DFT results

Task: estimate the r²SCAN result for a (1 1 0) slab of FeSi64 in P-43m, #215 (FeSi16 termination above 16 Si).
Answer: WF 4.80 eV

Task: estimate the r²SCAN result for a (1 1 0) slab of Ba5Ag2 in C2/c, #15 (Ba termination above Ag).
Answer: WF 2.34 eV

Q: What does r²SCAN give for a (0 0 1) slab of La2RhN3 in Immm, #71 (N termination above La)?
A: The WF is 2.95 eV.

Task: estimate the r²SCAN result for a (0 0 1) slab of Cu2GaF6 in Pnnm, #58 (Cu termination above 2 F).
Answer: WF 5.31 eV

Task: estimate the r²SCAN result for a (1 0 1) slab of Cu2MnGaS4 in I-42m, #121 (a half layer of S termination above Cu).
Answer: WF 5.91 eV

Q: What does r2SCAN+rVV10 give for the (011) surface of Y3InO in Ama2 (ending in half a plane of Y over In)?
A: The WF is 3.49 eV.

Task: estimate the r²SCAN result for a (10-11) slab of Y4Rh9Ge5 in R-3m, #166 (Rh termination above Y).
Answer: WF 3.82 eV

Task: estimate the r²SCAN result for the (001) surface of Ba2Mn3As2O2 in I4/mmm (ending in half a plane of Ba over As).
Answer: WF 1.52 eV